First-principles data

optB88-vdW predicts that Ba6Au3Sb2As (C2/c) (remark: doubtful: it includes the strain energy of another functional's geometry) has an energy relative to the Immm order of -0.069 meV/atom. DFT-LDA gives Sb5Te2 (I4/mmm) a formation energy of 0.2 eV per atom. r2SCAN meta-GGA predicts that lithium calcium ruthenium oxide (LiCa2RuO6) (I4/m) (under uniaxial strain of +0.8% in the [110] direction) has a volume of 11 Å³ per atom. PBEsol+DMFT predicts that corundum-type V2O3 (R-3c) (under an applied pressure of 9 GPa) has a largest lasting moment of a d shell in the paramagnet of 1.503 μB, a largest instantaneous moment of a d shell of 2.019 μB and a mass enhancement of the quasiparticles of 4.312. MACE-MPA-0 (machine-learned potential) predicts that Ag3POS3 (Cm) has a formation energy of -0.4 eV per atom. r2SCAN meta-GGA gives Ag3Pd3Sn2 intermetallic (R3m) (+2.25% shear deformation between [0001] and [1-100]) a density of states within about 0.2 eV of the Fermi level of 0.309 states/eV per atom, an energy relative to the unstrained cell of 0.606 meV/atom and a shear stress of 0.486 GPa. MACE-MPA-0 (machine-learned potential) predicts that TaV2Rh3Ni6 (C2/m) (+4.5% biaxial strain in the (100) plane, other dimensions held) has an energy relative to the unstrained cell of 77.89 meV/atom and a mean in-plane stress, positive in tension of 19.49 GPa. DFT-LDA gives C5H3Cl2HgI2N (C2/c) an electron effective mass of 1.26 electron masses. AM05 gives zirconium cobalt germanide (ZrCoGe) (Pnma) (under uniaxial strain of +2% in the [010] direction) a theoretical band gap of 0.0 eV. EAM (force field) gives FeCo2Pt5Ni2 intermetallic (P2/m) a lowest optical phonon at the zone centre (negative if imaginary) of 43.76 cm⁻¹. mBEEF gives CuFe3Ni3 (R3m) a theoretical band gap of 0.0 eV. rSCAN gives Mg5CuIn intermetallic (P4/mmm) a density of states within about 0.2 eV of the Fermi level of 0.300 states/eV per atom.